| Crystal | System | Functional | Result |
|---|---|---|---|
| gaseous SiF3(NEtMe)⁺ | doublet, cation of: (ethylmethylamino)trifluorosilane | ωB97X-D3(BJ) | Si-F distance (center to ligand) 1.556 Å; Si-N distance 1.802 Å; smallest F-Si-F angle 112 degrees; largest F-Si-F angle 113 degrees; smallest F-Si-N angle 105 degrees; largest F-Si-N angle 106 degrees |
| gaseous SiF2BrI⁺ | doublet, cation of: bromodifluoroiodosilane | ωB97X-D3(BJ) | Si-F distance (center to ligand) 1.552 Å; Si-Br distance 2.160 Å; Si-I distance 2.455 Å; Br-Si-F angle 116 degrees; Br-Si-I angle 89 degrees; F-Si-F angle 113 degrees |
| gaseous SiF2Cl⁺ | singlet, cation of: chlorodifluorosilyl radical | ωB97X-D3(BJ) | Si-F distance (center to ligand) 1.531 Å; Si-Cl distance 1.920 Å; Cl-Si-F angle 122 degrees; F-Si-F angle 116 degrees |
| the intermediate in the aqueous cleavage of the Si-F bond of Si(OH)3-F by acid hydrolysis with H3O⁺ | 3 further explicit waters, etchant at 1 mol/L, associative path; at this point: adduct | B3LYP-D4/C-PCM | Si-F distance (bond to the leaving group) 1.668 Å |
| complex between the products WHF5 and SiF(NH2)3 of the gas-phase reaction of WF6 with SiH(NH2)3 | singlet; second reactant: a molecular model of a hydride on nitride; surface modeled: silicon nitride | ωB97X-D3(BJ) | Si-F distance (bond that the reaction forms) 1.60 Å; Si-F Mayer bond order (bond that the reaction forms) 1.15 |
| gaseous SiF2(OH)⁺ | singlet, cation of: difluoro(hydroxo)silicon | ωB97X-D3(BJ) | Si-F distance (center to ligand) 1.528 Å; Si-O distance 1.547 Å; F-Si-F angle 117 degrees; smallest F-Si-O angle 118 degrees; largest F-Si-O angle 124 degrees |
| the product complex of the gas-phase reaction MoF6 + SiH(NH2)3 → MoHF5 + SiF(NH2)3 | singlet; second reactant: a molecular model of a hydride on nitride; surface modeled: silicon nitride | ωB97X-D3(BJ) | Si-F distance (bond that the reaction forms) 1.60 Å; Si-F Mayer bond order (bond that the reaction forms) 1.14 |
| the third transition state in the aqueous cleavage of the Si-F bond of Si(OSiH3)3-F (a cluster model of fluorinated SiO2) by water (helped by H3PO4) | 3 further explicit waters, etchant at 1 mol/L, associative path; at this point: Si-F breaks and H transfer | B3LYP-D4/C-PCM | Si-F distance (bond to the leaving group) 2.121 Å; magnitude of the imaginary frequency 155 cm-1 |
| gaseous SiF2ClBr | name: bromochlorodifluorosilane | ωB97X-D3(BJ) | Si-F distance (center to ligand) 1.576 Å; Si-Cl distance 2.008 Å; Si-Br distance 2.165 Å; Br-Si-Cl angle 112 degrees; Br-Si-F angle 109 degrees; Cl-Si-F angle 109 degrees |
| gas-phase association complex of MoOF4 and cyclo-(OSiH2OSiH2OSiH2) preceding formation of MoO(OSiH2OSiH2OSiH2F)F3 | singlet; second reactant: a molecular model of a siloxane ring of three Si; surface modeled: silica | ωB97X-D3(BJ) | Si-F distance (bond that the reaction forms) 2.79 Å; Si-F Mayer bond order (bond that the reaction forms) 0.03 |
| MoOF4···Si(OH)(OSiH3)3 reactant complex on the gas-phase pathway to MoO(OH)F3 + SiF(OSiH3)3 | singlet; second reactant: a molecular model of a lone silanol; surface modeled: silica | ωB97X-D3(BJ) | Si-F distance (bond that the reaction forms) 3.03 Å; Si-F Mayer bond order (bond that the reaction forms) 0.00 |
| gaseous SiF(NH2)2⁺ | singlet, cation of: diamidofluorosilicon | ωB97X-D3(BJ) | Si-F distance 1.549 Å; Si-N distance (center to ligand) 1.633 Å; F-Si-N angle 117 degrees; N-Si-N angle 126 degrees |